DFT results

1. TaW2N3 (space group I4/mmm), on the lattice of TaNb2N3: DFT-r2SCAN mean nearest-neighbour (NN) spacing 2.124 Å, mean distance between the tungsten site and the 6 closest atoms 2.245 Å
2. Mg$_{3}$O$_{2}$Se (space group P$\bar{3}$m1, #164): DFT-PBEsol calculated band gap E$_{g}$ 0.00 eV
3. titanium orthosilicate (space group Cmmm, #65), -1.5% biaxial strain in the (010) plane: PET-OMat-S (machine-learned potential) E(ε) − E(0) 10.07 meV/atom, ⟨σ$_{∥}$⟩ (tension positive) -11.86 GPa
4. Hf3VCN3 (space group I4mm), +0.5% biaxial strain in the (001) plane: DFT-PBE (remark: doubtful) lattice strain perpendicular to the (001) planes -0.265 %
5. InBNP (space group P3m1, #156): DFT-PBEsol lowest optical phonon frequency at Γ (imaginary shown as negative) 128.0 1/cm
6. Au$_{3}$Ag$_{3}$Sb$_{2}$ (space group P$\bar{6}$m2, #187): LAK (remark: doubtful: it includes the strain energy of another functional's geometry) heat of formation 0.17 eV/atom
7. Al2AsSb (space group C222): DFT-PBEsol unit-cell parameter a 5.930 Å, unit cell dimension b 17.71 Å, lattice parameter c 5.924 Å, ρ 4.013 g/cm³, mean nearest-neighbour (NN) spacing 2.520 Å, minimum distance from Sb to its nearest neighbors 2.643 Å
8. Ta$_{3}$Mo$_{5}$ (space group Pmmm, #47): DFT-r2SCAN heat of formation -0.12 eV/atom
9. ZrNbTi$_{2}$Si$_{4}$ (space group Pmmm, #47): PET-OMat-S (machine-learned potential) lowest optical phonon frequency at Γ (imaginary shown as negative) -88.44 1/cm
10. TiVSiGe (space group Pmm2, #25): SevenNet-l3i5 (machine-learned potential) (remark: doubtful: it relaxed to a cell whose proportions differ from the given one's by over 8%) volume 15.0 Å^3/atom
11. Hf2Ti2NbN5 (space group Cm), +2% uniaxial strain along [001], other dimensions held: DFT-PBEsol density of states within about 0.2 eV of the Fermi energy 0.322 states/eV per atom, E(ε) − E(0) 7.044 meV/atom, applied uniaxial stress (σ > 0 for tension) 10.57 GPa
12. LiFeNO$_{4}$ (space group Pnma, #62): DFT (LDA) (remark: not the ground state) highest spin magnetic moment among all atomic sites 3.520 Bohr magnetons